Computed values

## hexagonal silicon carbide (SiC) [P6_3mc], interstitial N at the Si core of the basal 30° Shockley partial, 4H polytype, Burgers vector 1/3⟨1-100⟩, line along ⟨11-20⟩, glide plane (0001), core structure: glide set, with its core atoms paired along the line, one defect per 12.3 Å of line
HSE06 on r2SCAN geometries results
remark: the same calculation in r2SCAN missed its lab check in Si
binding energy to the dislocation (positive if they attract, Fermi level 0.72 eV above the valence band): 2.84 eV
binding energy to the dislocation (positive if they attract, Fermi level 2.96 eV above the valence band): 1.99 eV